Calculations on GdTeSe2O (P4/nmm, No. 129) with PBEsol (remark: without LO-TO splitting) yield a highest optical phonon frequency at Γ of 445 cm^-1.
Calculations on BeHgSn2As4 (I-42m, No. 121) with MACE-MPA-0 (machine-learned potential) yield a C44 of 29.01 GPa, a Poisson's ratio (Hill) of 0.341, a polycrystalline longitudinal sound velocity of 3.715 km s⁻¹, a transverse sound velocity vt of the polycrystalline aggregate of 1.826 km s⁻¹ and a Debye temperature from elastic wave velocities of 206.6 K.
Calculations on La3YS4 (Cmmm) with r2SCAN yield an E_f of -2.41 eV/atom.
With PBEsol, we obtain for Hf2Nb2CN3 (Pmmm, No. 47) a density of states within about 0.2 eV of the Fermi energy of 0.367 states/eV per atom, a Hill shear modulus of 177.2 GPa, a VRH-averaged elastic modulus E of 442.8 GPa, a Poisson's ratio (Hill) of 0.249, a polycrystalline longitudinal sound velocity of 6.903 km s⁻¹ and a transverse sound velocity vt of the polycrystalline aggregate of 3.990 km s⁻¹.
With PET-OMat-S (machine-learned potential), we obtain for CsNa2Au3 (P4/mmm, No. 123) a B0 of 19 GPa.
Calculations on VGeP (P4/nmm, No. 129) with PBEsol yield a density of states within about 0.2 eV of the Fermi energy of 0.298 states/eV per atom, a Hill shear modulus of 114.9 GPa, a VRH-averaged elastic modulus E of 278.4 GPa, a C11 of 316.0 GPa, a C12 of 98.43 GPa and a C13 of 56.23 GPa.
Calculations on Si3CGe2 (I-4m2, No. 119) (-1.2% uniaxial strain along [110]) with optPBE-vdW yield a density of states within about 0.2 eV of the Fermi energy of 0.055 states/eV per atom, a strain-induced change in total energy of 1.084 meV/atom and a σ (uniaxial, tension positive) of -1.585 GPa.
With r2SCAN, we obtain for Na2H2S (C2/c, No. 15) a lowest zone-center optical phonon frequency (negative if imaginary) of 88.04 cm^-1, an average electronic part of the relative permittivity of 3.335 and a n_avg (long-wavelength limit, mean over directions) of 1.826.
Calculations on Tl2Ga3P3S3 (Pm, No. 6) with PET-OMAD-S+D3(BJ) (machine-learned potential) yield a volume of 22.3 Å³ per atom.
Calculations on epsilon-InSe (P-6m2) with r2SCAN+D3(BJ) yield an energy per atom referenced to the R3m structure of 0.31 meV/atom.
Calculations on SbGa3N2As2 (P3m1) with r2SCAN yield an E_f of -0.06 eV/atom.
With HSE06, we obtain for Ni3ZnAl2 (P4/mmm, No. 123) an E_f of -0.57 eV/atom.